Computed values

At the vdW-DF-cx level, Hf₂TiN₃(100) surface (C2/m, no. 12) (d_slab = 19.9 Å) (remark: doubtful) shows a density of states N(E) averaged over approximately E_F ± 0.2 eV of 0.347 states/eV per atom.
At the PBE level, Nb2W3Mo2 (C2/m) shows a density of states N(E) averaged over approximately E_F ± 0.2 eV of 0.458 states/eV per atom.
At the vdW-DF2 level, AuCu₂Al(110) surface (Pmmm, no. 47) (d_slab = 6.6 Å) shows a density of states N(E) averaged over approximately E_F ± 0.2 eV of 0.372 states/eV per atom.
At the PBEsol level, ZrTiSi₂(010) surface (Pmc2₁, no. 26) (d_slab = 5.1 Å) shows a density of states N(E) averaged over approximately E_F ± 0.2 eV of 1.182 states/eV per atom.
At the vdW-DF2 level, the (100) surface of TaMoN (P4/nmm) (7.7 Å film) shows a density of states N(E) averaged over approximately E_F ± 0.2 eV of 0.737 states/eV per atom.
At the PBEsol level, ScVMnCo(110) surface (P4mm, no. 99) (d_slab = 6.2 Å) (remark: doubtful) shows a density of states N(E) averaged over approximately E_F ± 0.2 eV of 1.290 states/eV per atom.
At the RPBE level, LiAg₂ (P3̄m1, no. 164) shows a density of states N(E) averaged over approximately E_F ± 0.2 eV of 0.299 states/eV per atom and a Fermi-surface average of v_F of 10.86 10⁵ m/s.
According to PBEsol, orthorhombic Co₂P(001) surface (d_slab = 13.1 Å) has a density of states N(E) averaged over approximately E_F ± 0.2 eV of 1.195 states/eV per atom.
At the PBE+SOC level, Sn₂PbSi (R3m, no. 160) shows a density of states N(E) averaged over approximately E_F ± 0.2 eV of 0.097 states/eV per atom.
According to PBE, NiSi₂ (I4/mcm, no. 140) has a density of states N(E) averaged over approximately E_F ± 0.2 eV of 0.302 states/eV per atom.
At the PBEsol level, BaCr₂As₂(101) surface (I4/mmm, no. 139) (d_slab = 3.8 Å) (remark: not the ground state) shows a density of states N(E) averaged over approximately E_F ± 0.2 eV of 0.399 states/eV per atom.
At the LDA level, a (110)-cut slab of TiAu (~7 Å thick, outermost Au replaced by Pt) shows a density of states N(E) averaged over approximately E_F ± 0.2 eV of 1.336 states/eV per atom, a spin polarization around the Fermi energy of 3.89 % and a largest atomic spin magnetic moment of 0.281 μ_B.
At the PBE level, the (100) surface of PtNiSi2 (Pmn21) (7.0 Å film) shows a density of states N(E) averaged over approximately E_F ± 0.2 eV of 0.409 states/eV per atom.
At the PBEsol level, the (010) surface of W2Co2BP (Pmn21) (17.5 Å film) shows a density of states N(E) averaged over approximately E_F ± 0.2 eV of 0.748 states/eV per atom.
At the WC level, MnNiTe₂(101̄0) surface (P3̄m1, no. 164) (d_slab = 14.1 Å) shows a density of states N(E) averaged over approximately E_F ± 0.2 eV of 0.541 states/eV per atom, a spin polarization around the Fermi energy of 17.86 % and a largest atomic spin magnetic moment of 4.101 μ_B.
At the PBE+D3(BJ) level, a sheet of VAsBr (P3m1) (1 layer) shows a density of states N(E) averaged over approximately E_F ± 0.2 eV of 0.981 states/eV per atom, a spin polarization around the Fermi energy of 84.36 % and a largest atomic spin magnetic moment of 0.902 μ_B.
At the LDA level, the (010) surface of WTiSi2 (P-6m2) (7.4 Å film) shows a density of states N(E) averaged over approximately E_F ± 0.2 eV of 0.820 states/eV per atom.
At the LDA level, Pt₃Se₄Te₂ (P3m1, no. 156) shows a density of states N(E) averaged over approximately E_F ± 0.2 eV of 0.328 states/eV per atom.
At the PBE level, Pd₂InSb(100) surface (Pmma, no. 51) (d_slab = 10.5 Å) shows a density of states N(E) averaged over approximately E_F ± 0.2 eV of 0.328 states/eV per atom.
According to PBE+D3(BJ), NaAlGe (P4/nmm, no. 129) has a density of states N(E) averaged over approximately E_F ± 0.2 eV of 0.146 states/eV per atom.
According to PBEsol, MoN(101̄0) surface (P6₃/mmc, no. 194) (d_slab = 12.3 Å) has a density of states N(E) averaged over approximately E_F ± 0.2 eV of 0.525 states/eV per atom.
At the vdW-DF-C09 level, a 2D sheet of 1T-TiTe₂ (number of layers: 2) shows a density of states N(E) averaged over approximately E_F ± 0.2 eV of 0.452 states/eV per atom.
At the PBEsol level, ZrTiNbN₃(112̄0) surface (P3m1, no. 156) (d_slab = 7.7 Å) shows a density of states N(E) averaged over approximately E_F ± 0.2 eV of 0.503 states/eV per atom.
According to PBE, PdAu (Pm3̄m, no. 221) (remark: doubtful) has a density of states N(E) averaged over approximately E_F ± 0.2 eV of 0.652 states/eV per atom.
At the LDA level, rock-salt InSe (Fm-3m) shows a density of states N(E) averaged over approximately E_F ± 0.2 eV of 0.512 states/eV per atom and a Fermi-surface average of v_F of 8.298 10⁵ m/s.
At the PBE level, Pt₂GeSi(010) surface (P2₁/m, no. 11) (d_slab = 5.5 Å) shows a density of states N(E) averaged over approximately E_F ± 0.2 eV of 0.464 states/eV per atom.
At the PBE level, pseudobrookite Fe₂TiO₅(001) surface (d_slab = 5.1 Å) (remark: not the ground state; doubtful) shows a density of states N(E) averaged over approximately E_F ± 0.2 eV of 0.297 states/eV per atom and a spin polarization around the Fermi energy of 2.80 %.
According to optB88-vdW, SrPd₂Ge₂ (I4/mmm, no. 139) has a density of states N(E) averaged over approximately E_F ± 0.2 eV of 0.554 states/eV per atom.
According to r2SCAN+rVV10, LiFeAs(100) surface (P4/nmm, no. 129) (d_slab = 9.3 Å) (remark: doubtful) has a density of states N(E) averaged over approximately E_F ± 0.2 eV of 0.781 states/eV per atom.
According to r²SCAN, AgCoNiAl₃ (P3m1, no. 156) has a density of states N(E) averaged over approximately E_F ± 0.2 eV of 0.439 states/eV per atom.
According to LDA, the (010) surface of HfTiGe2 (Amm2) (7.7 Å film) has a density of states N(E) averaged over approximately E_F ± 0.2 eV of 0.784 states/eV per atom.
According to LDA, the (110) surface of MoSi2-type Ti2Pd (I4/mmm) (6.6 Å film) has a density of states N(E) averaged over approximately E_F ± 0.2 eV of 1.771 states/eV per atom.